{"formula": "Sn3Si7", "sg": "R3m", "xc": "r²SCAN", "formation enthalpy [eV/atom]": 0.2}
{"formula": "tetragonal Ba₂AgInO₄", "sg": "#123", "xc": "SevenNet-0 (machine-learned potential)", "formation enthalpy [eV/atom]": -1.9}
{"formula": "hexagonal Ca₂Y₂CSb₂", "sg": "#187", "xc": "AM05", "remark": "doubtful: it includes the strain energy of another functional's geometry", "formation enthalpy [eV/atom]": -0.4}
{"formula": "trigonal AuAlO₂", "sg": "#156", "xc": "r²SCAN", "formation enthalpy [eV/atom]": -1.5}
{"formula": "orthorhombic CoTaSi₂", "sg": "#62", "xc": "PBE", "formation enthalpy [eV/atom]": -0.3}
{"formula": "tetragonal ordered Mg₀.₅Cd₀.₂₅Zn₀.₂₅O", "sg": "#99", "xc": "PW91", "formation enthalpy [eV/atom]": -2.0}
{"formula": "rocksalt cadmium sulfide", "sg": "#225", "xc": "PBE", "formation enthalpy [eV/atom]": -0.5, "lab value": "CdS (α, wurtzite, P63mc): formation enthalpy -34.5 kcal/mol (298 K)"}
{"formula": "orthorhombic Li₃AgAuF₅", "sg": "#44", "xc": "SevenNet-0 (machine-learned potential)", "remark": "doubtful: it includes the strain energy of another functional's geometry", "formation enthalpy [eV/atom]": -2.0}
{"formula": "orthorhombic NbVSi₂", "sg": "#47", "xc": "PBE", "formation enthalpy [eV/atom]": -0.3}
{"formula": "monoclinic YScTi₂O₇", "sg": "#5", "xc": "SevenNet-l3i5 (machine-learned potential)", "formation enthalpy [eV/atom]": -3.3}
{"formula": "tetragonal Hg₃SeTe₂", "sg": "#119", "xc": "PBEsol", "formation enthalpy [eV/atom]": -0.2}
{"formula": "AgGa", "sg": "R-3m", "xc": "PBE", "formation enthalpy [eV/atom]": 0.0}
{"formula": "InB4N3As2", "sg": "Cm", "xc": "rev-vdW-DF2", "formation enthalpy [eV/atom]": -0.1}
{"formula": "cubic KMnH₃", "sg": "#221", "case": "spins ferromagnetic", "xc": "r²SCAN", "remark": "doubtful: it includes the strain energy of another functional's geometry", "formation enthalpy [eV/atom]": -0.1}
{"formula": "SnSiC2", "sg": "P-4m2", "xc": "PBE", "formation enthalpy [eV/atom]": 0.4}
{"formula": "tetragonal NbNi₄", "sg": "#87", "xc": "PBEsol", "formation enthalpy [eV/atom]": -0.2}